DFT results

At the HSE level, an interstitial Mo atom (Mo_{i}) in monoclinic hafnia (energetically preferred configuration in each charge state) (remark: the spin is unsure; not checked against measurements) shows a lowest eigenvalue of the elastic dipole tensor in charge state 0 (positive for lattice expansion) of 11.6 eV, a second-largest principal component of the elastic dipole tensor for charge state 0 (positive if the defect expands the lattice) of 16.0 eV and a highest principal component of the elastic dipole tensor, P_max (charge state 0, positive for expansion of the host) of 24.7 eV.
According to HSE, a defect pair of a N substitutional on O and a N substitutional on O (N_{O}–N_{O}) in InGaZnO4 (IGZO) (P2/m, No. 10) (chemically ordered cations, lowest-energy relaxed structure in each charge state) (remark: the pair may not be bound; not checked against measurements) has a lowest principal value of the elastic dipole tensor for q = -2, EF = E_VBM (positive = expansive) of -1.4 eV, an elastic dipole P_mid (intermediate eigenvalue, positive for outward expansion of the crystal), charge -2, EF = VBM of 6.5 eV and a maximum eigenvalue of the elastic dipole tensor Pij for q = -2 and EF = E_VBM (positive = expansive) of 7.1 eV.
At the r²SCAN level, a Si-site vacancy (V_{Si}) in 4H-silicon carbide (energetically preferred configuration in each charge state) (remark: not checked against measurements) shows a lowest principal value of the elastic dipole tensor for q = -1, EF = E_VBM (positive = expansive) of 2.1 eV, an elastic dipole P_mid (intermediate eigenvalue, positive for outward expansion of the crystal), charge -1, EF = VBM of 2.1 eV and a maximum eigenvalue of the elastic dipole tensor Pij for q = -1 and EF = E_VBM (positive = expansive) of 6.0 eV.
At the HSE level, Ga on Si's site next to interstitial C in diamond cubic Si (Fd-3m) (in its lowest form at each charge) shows a lowest eigenvalue of the elastic dipole tensor in charge state 0 (positive for lattice expansion) of -4.1 eV, a second-largest principal component of the elastic dipole tensor for charge state 0 (positive if the defect expands the lattice) of 8.9 eV and a highest principal component of the elastic dipole tensor, P_max (charge state 0, positive for expansion of the host) of 15.4 eV.
According to HSE, Co on C's site in C (Fd-3m) (in its lowest form at each charge) has a lowest eigenvalue of the elastic dipole tensor in charge state 0 (positive for lattice expansion) of 17.5 eV, a second-largest principal component of the elastic dipole tensor for charge state 0 (positive if the defect expands the lattice) of 17.5 eV and a highest principal component of the elastic dipole tensor, P_max (charge state 0, positive for expansion of the host) of 32.9 eV.
At the r²SCAN level, Li on Ga's site next to interstitial H in beta-Ga2O3 (C2/m) (in its lowest form at each charge) (remark: the supercell may bias an open shell's anisotropy; not checked against measurements) shows a lowest eigenvalue of the elastic dipole tensor in charge state 0 (positive for lattice expansion) of -2.6 eV, a second-largest principal component of the elastic dipole tensor for charge state 0 (positive if the defect expands the lattice) of 2.3 eV and a highest principal component of the elastic dipole tensor, P_max (charge state 0, positive for expansion of the host) of 6.5 eV.
According to GGA-PBEsol, an In substitutional on Si (In_{Si}) in MnP-type nickel monosilicide (remark: not checked against measurements) has a minimum principal component of the elastic dipole tensor (positive = expansive) of 9.2 eV, an intermediate eigenvalue of the elastic dipole tensor (positive for lattice expansion) of 9.4 eV and a largest principal value of the elastic dipole tensor (positive for lattice expansion) of 11.5 eV.
At the DD-r2SCAN level, a Cr substitutional on Si (Cr_{Si}) in beta-silicon nitride (energetically preferred configuration in each charge state) (remark: the supercell may bias an open shell's anisotropy; not checked against measurements) shows a lowest principal value of the elastic dipole tensor for q = -1, EF = E_VBM (positive = expansive) of 7.5 eV, an elastic dipole P_mid (intermediate eigenvalue, positive for outward expansion of the crystal), charge -1, EF = VBM of 11.3 eV and a maximum eigenvalue of the elastic dipole tensor Pij for q = -1 and EF = E_VBM (positive = expansive) of 20.5 eV.
At the r²SCAN level, an interstitial H atom (H_{i}) in rutile germania (energetically preferred configuration in each charge state) (remark: not checked against measurements) shows a lowest principal value of the elastic dipole tensor for q = +1, EF = E_VBM (positive = expansive) of -1.6 eV, an elastic dipole P_mid (intermediate eigenvalue, positive for outward expansion of the crystal), charge +1, EF = VBM of 4.1 eV and a maximum eigenvalue of the elastic dipole tensor Pij for q = +1 and EF = E_VBM (positive = expansive) of 11.2 eV.
According to DD-r2SCAN, a Cr substitutional on In (Cr_{In}) in bixbyite indium(III) oxide (energetically preferred configuration in each charge state) (remark: the supercell may bias an open shell's anisotropy; not checked against measurements) has a lowest principal value of the elastic dipole tensor for q = +2, EF = E_VBM (positive = expansive) of -9.2 eV, an elastic dipole P_mid (intermediate eigenvalue, positive for outward expansion of the crystal), charge +2, EF = VBM of -8.4 eV and a maximum eigenvalue of the elastic dipole tensor Pij for q = +2 and EF = E_VBM (positive = expansive) of -6.3 eV.
At the HSE level, an interstitial Mo atom (Mo_{i}) in α-gallium nitride (energetically preferred configuration in each charge state) (remark: not checked against measurements) shows a lowest principal value of the elastic dipole tensor for q = +2, EF = E_VBM (positive = expansive) of 16.0 eV, an elastic dipole P_mid (intermediate eigenvalue, positive for outward expansion of the crystal), charge +2, EF = VBM of 21.9 eV and a maximum eigenvalue of the elastic dipole tensor Pij for q = +2 and EF = E_VBM (positive = expansive) of 28.1 eV.
At the r²SCAN level, N on O's site in hexagonal La2O3 (P-3m1) (in its lowest form at each charge) (remark: not checked against measurements) shows a lowest principal value of the elastic dipole tensor for q = -1, EF = E_VBM (positive = expansive) of 0.3 eV, an elastic dipole P_mid (intermediate eigenvalue, positive for outward expansion of the crystal), charge -1, EF = VBM of 4.7 eV and a maximum eigenvalue of the elastic dipole tensor Pij for q = -1 and EF = E_VBM (positive = expansive) of 4.7 eV.